formula, symmetry, case, functional, result
Sr2Al3Ge, R-3m, -, DFT (r2SCAN), "resistivity times mean free path, ρλ (along c) 20.34 10⁻¹⁶ Ω m²"
Ba5PbSr2Ta4O18, P-6, -, hybrid DFT (HSE06), volume 16.4 Å³ per atom
Ta2Cu3IrAl2, P4mm, -, MACE-MPA-0 (machine-learned potential), bulk modulus 174 GPa
LaNi₃Zn₂, "P6/mmm, no. 191", -, hybrid DFT (HSE06), volume 15.5 Å³ per atom
TaAu₅, "P2/m, no. 10", -, DFT (r2SCAN), volume 17.6 Å³ per atom
Rb2ScInI2Br4, P-1, -, DFT-PBEsol, static dielectric constant 12.7
RbCu₃SSe, "P3m1, no. 156", -, DFT-PBEsol, formation energy -0.43 eV per atom
MgTiZn₂, "Fm3̄m, no. 225", -, DFT-PBEsol, volume 15.6 Å³ per atom
ZrNbAlC, P63mc, -, TPSS, volume 15.8 Å³ per atom
Sr₃VO₄, "P2/c, no. 13", -, DFT-PBEsol, computed band gap 0.94 eV
SrLa₂S₂F₄, "I4/mmm, no. 139", under biaxial strain of -0.5% in the (001) plane, DFT-PBEsol, lowest optical phonon at the zone centre (negative if imaginary) 72.77 cm⁻¹
LaLuCu₂O₂Se₂, "P4mm, no. 99", under biaxial strain of -2% in the (100) plane, MACE-MPA-0 (machine-learned potential), volume 17.0 Å³ per atom